Simulation summary

The complex formed by phosphorus at the silicon position and the silicon vacancy in 3C-carborundum in F4̄3m (3C polytype, charge -1, spin 1, about Cs symmetry, nucleus: Si with 4 C at 1.82 to 1.92 Å, 1.82 Å from the atom with the most spin, mean of 2 alike) was studied in DD-PBE0 on HSE06 geometries (remark: the isotropic part lacks core polarization), where its ²⁹Si Fermi contact term equals 11.2 MHz and its anisotropic ²⁹Si hyperfine constant b (A∥ = a + 2b) equals -0.46 MHz.